Simulation summary

Compound  System  Theory  Remark  Shift of the vacuum level by the adsorbate (relative to the adsorbate-free surface) [eV]
(101) surface of α-cristobalite SiO₂ with a single-silanol density of 4.9 nm⁻²  adsorbed product of the step O-Zr(NMe2)3* → O-ZrH(NMe2)2* + MeN=CH2 (earlier: Zr(NMe2)4 binds at O-H and loses NMe2 as HNMe2), θ = 0.61 nm⁻²  r2SCAN on r2SCAN+rVV10 geometries  the product may have lower forms  -0.44
Si(100)-(2×1) with the dangling bond of every dimer atom saturated by one F  reacted InMe3 (split into C2H6FIn (with F from the slab, with no bond to the surface) and CH3 (on Si)), θ = 0.85 nm⁻²  r2SCAN on r2SCAN+rVV10 geometries  other products may be lower  -1.25
amorphous Al₂O₃ with 7.2 OH groups/nm²  intact adsorbed SiF2, θ = 0.90 nm⁻²  r2SCAN on r2SCAN+rVV10 geometries  one small patch, and a learned potential made the glass; the surface is metastable, as it has a lower form; a bond of the surface opens  0.24
bare (1̄11) surface of monoclinic HfO₂  intact adsorbed aniline, θ = 0.76 nm⁻²  r2SCAN on r2SCAN+rVV10 geometries  -  -0.69